Task: estimate the LAK on r2SCAN geometries result for an O atom (neighbours Ga at 1.88 Å (which has 5 O), Ga at 1.90 Å (4 O), Ga at 1.98 Å (6 O), Zn at 2.48 Å (4 O); 2.59 Å from the defect) at interstitial H (charge -1; as H on metal; nearest metals Zn at 1.7 Å, Ga at 1.7 Å, Zn at 2.5 Å, Ga at 2.9 Å and Ga at 3.1 Å) in amorphous Ga-Zn mixed oxide with a molar Ga-to-Zn ratio of 5:1 (remark: such values missed their lab check; a learned potential made the glass; usually not the lowest form at this charge).
Answer: C_Q(¹⁷O) 3.94 MHz and EFG asymmetry parameter η 0.65

Q: What does LAK on r2SCAN geometries give for an O atom (bonded to 2 In and 1 Zn; to 2 In and 2 Zn without the defect; 3.03 Å from the defect) at interstitial H (charge -1; as a hydroxyl; nearest metals Zn at 2.4 Å, Zn at 2.7 Å, Zn at 2.7 Å, In at 2.8 Å and In at 2.9 Å) in amorphous In-Zn oxide (In:Zn = 2:1) (remark: such values missed their lab check; a learned potential made the glass; it may ionize in a larger cell; metals trap two of the electrons, and in HSE06 such forms are almost never as stable as charge +1; includes a lasting rearrangement of the glass)?
A: The C_Q(¹⁷O) is 4.89 MHz.

Task: estimate the DFT-r2SCAN result for an O atom (bonded to 2 In and 2 Zn; 2.83 Å from the defect) at an O vacancy (charge 0; the missing O was bonded to 2 In and 2 Zn; nearest metals In at 1.5 Å, In at 2.0 Å, Zn at 2.5 Å, Zn at 2.9 Å and Zn at 3.0 Å) in amorphous In-Zn mixed oxide with a molar In-to-Zn ratio of 1:3 (remark: such values missed their lab check; a learned potential made the glass; includes a lasting rearrangement of the glass).
Answer: C_Q(¹⁷O) -3.25 MHz and EFG asymmetry parameter η 0.69

Task: estimate the DFT-r2SCAN result for an O atom (bonded to 3 Ga; 2.52 Å from the defect) at interstitial H (charge -1; as H on metal; nearest metals In at 1.8 Å, Ga at 1.9 Å, In at 2.5 Å, Zn at 2.6 Å and In at 3.2 Å) in amorphous 2:3:1 indium-gallium-zinc oxide (remark: such values missed their lab check; a learned potential made the glass; usually not the lowest form at this charge).
Answer: C_Q(¹⁷O) 4.56 MHz and EFG asymmetry parameter η 0.76

Task: estimate the HSE06 on r2SCAN geometries result for an O atom (bonded to 3 Ga; 2.94 Å from the defect) at an O vacancy holding two H (charge 0; as two H on metals; the missing O was bonded to 2 Ga and 1 Zn; nearest metals Ga at 1.8 Å, Ga at 2.4 Å, Zn at 2.6 Å, Ga at 3.0 Å and Ga at 3.6 Å) in amorphous 1:4:1 indium-gallium-zinc oxide (remark: such values missed their lab check; a learned potential made the glass; includes a lasting rearrangement of the glass).
Answer: C_Q(¹⁷O) 5.12 MHz

Q: What does HSE06 on r2SCAN geometries give for an O atom (bonded to 2 Ga and 2 Zn; to 1 Ga and 2 Zn without the defect; 3.81 Å from the defect) at interstitial H (charge -1; as a hydroxyl; nearest metals Zn at 2.2 Å, Zn at 2.4 Å, Ga at 2.5 Å, Ga at 3.0 Å and Ga at 3.0 Å) in amorphous Ga-Zn mixed oxide with a molar Ga-to-Zn ratio of 1:1 (remark: such values missed their lab check; a learned potential made the glass; metals trap two of the electrons; includes a lasting rearrangement of the glass)?
A: The C_Q(¹⁷O) is -2.04 MHz.

Q: What does LAK on r2SCAN geometries give for an O atom (bonded to 2 In and 1 Ga at 1.80 to 2.16 Å) in amorphous In-Ga mixed oxide with a molar In-to-Ga ratio of 1:1 (non-defective cell, melt-quench realization 5) (remark: such values missed their lab check; a learned potential made the glass)?
A: The C_Q(¹⁷O) is 4.86 MHz.

Task: estimate the LAK on r2SCAN geometries result for an O atom (bonded to 3 Ga; 2.57 Å from the defect) at an O vacancy holding two H (charge 0; as two H on metals; the missing O was bonded to 3 Ga; nearest metals Ga at 2.0 Å, Ga at 2.1 Å, Ga at 2.5 Å, Ga at 3.4 Å and In at 3.5 Å) in amorphous In-Ga mixed oxide with a molar In-to-Ga ratio of 1:5 (remark: such values missed their lab check; a learned potential made the glass).
Answer: C_Q(¹⁷O) 5.29 MHz

Q: What does LAK on r2SCAN geometries give for an O atom (bonded to 2 In and 2 Zn; 2.66 Å from the defect) at an O vacancy holding two H (charge 0; as two H on metals; the missing O was bonded to 2 In, 1 Ga and 1 Zn; nearest metals Zn at 1.7 Å, Ga at 2.0 Å, In at 2.8 Å, In at 2.8 Å and In at 3.2 Å) in amorphous 3:2:1 indium-gallium-zinc oxide (remark: such values missed their lab check; a learned potential made the glass; includes a lasting rearrangement of the glass)?
A: The C_Q(¹⁷O) is -2.10 MHz.

Q: What does LAK on r2SCAN geometries give for an O atom (bonded to 1 In and 2 Ga; 2.70 Å from the defect) at an O vacancy with two H 3.5 and 4.1 Å away (charge 0; as two H on metals; the missing O was bonded to 1 In and 2 Ga; the metals nearest to the vacant site are Ga at 2.0 Å, In at 2.0 Å, Ga at 2.3 Å, In at 3.0 Å and In at 3.5 Å) in amorphous In-Ga mixed oxide with a molar In-to-Ga ratio of 1:2 (remark: such values missed their lab check; a learned potential made the glass)?
A: The C_Q(¹⁷O) is 6.28 MHz.

Q: What does HSE06 on r2SCAN geometries give for an O atom (bonded to 3 In; 3.39 Å from the defect) at an O vacancy holding one H (charge -1; as H on metal; the missing O was bonded to 1 In and 2 Ga; nearest metals In at 1.5 Å, Ga at 2.1 Å, Ga at 2.1 Å, In at 3.2 Å and Ga at 3.4 Å) in amorphous In-Ga mixed oxide with a molar In-to-Ga ratio of 2:1 (remark: such values missed their lab check; a learned potential made the glass; the structure isn't a minimum in HSE06; it may ionize in a larger cell; metals trap two of the electrons, and in HSE06 such forms are almost never as stable as charge +1)?
A: The C_Q(¹⁷O) is 5.65 MHz.

Q: What does LAK on r2SCAN geometries give for an O atom (bonded to 1 Ga and 3 Zn at 1.85 to 2.10 Å) (the 2nd highest in coupling of 3 such) in amorphous Ga-Zn mixed oxide with a molar Ga-to-Zn ratio of 1:2 (non-defective cell, melt-quench realization 7) (remark: such values missed their lab check; a learned potential made the glass; the sign means little, as η is near 1)?
A: The C_Q(¹⁷O) is -2.00 MHz.

Q: What does LAK on r2SCAN geometries give for an O atom (bonded to 1 In and 3 Zn; 2.74 Å from the defect) at interstitial H (charge -1; as H on metal; nearest metals Ga at 1.6 Å, In at 1.9 Å, Zn at 2.7 Å, Zn at 3.0 Å and Ga at 3.2 Å) in amorphous 2:1:3 indium-gallium-zinc oxide (remark: such values missed their lab check; a learned potential made the glass; usually not the lowest form at this charge)?
A: The C_Q(¹⁷O) is 2.09 MHz.

Q: What does LAK on r2SCAN geometries give for an O atom (bonded to 3 In and 1 Zn at 1.93 to 2.62 Å) in amorphous In-Zn mixed oxide with a molar In-to-Zn ratio of 1:1 (non-defective cell, melt-quench realization 7) (remark: such values missed their lab check; a learned potential made the glass)?
A: The C_Q(¹⁷O) is -2.92 MHz.

Q: What does HSE06 on r2SCAN geometries give for an O atom (bonded to 3 In; 3.30 Å from the defect) at an O vacancy holding one H (charge +1; as H on metal; the missing O was bonded to 4 In; nearest metals In at 2.3 Å, In at 2.4 Å, In at 2.5 Å, In at 2.6 Å and In at 3.5 Å) in amorphous In₂O₃ (remark: such values missed their lab check; a learned potential made the glass)?
A: The C_Q(¹⁷O) is 5.75 MHz.

Task: estimate the LAK on r2SCAN geometries result for an O atom (bonded to 4 In at 2.07 to 2.30 Å) in amorphous 10:1:1 indium-gallium-zinc oxide (non-defective cell, melt-quench realization 5) (remark: such values missed their lab check; a learned potential made the glass).
Answer: C_Q(¹⁷O) -2.50 MHz